First-principles data

Q: What does r²SCAN give for Hf2 O8 V1 W1 [No. 65] ((100)-plane biaxial strain: -1%)?
A: The d<sub>max</sub> from Hf to its first coordination shell is 2.113 angstrom and the ε<sub>zz</sub> (z normal to the (100) plane) is 0.367 %.

Task: estimate the LDA result for Co1 Ni1 Ru2 [No. 123].
Answer: calculated E<sub>gap</sub> 0.00 eV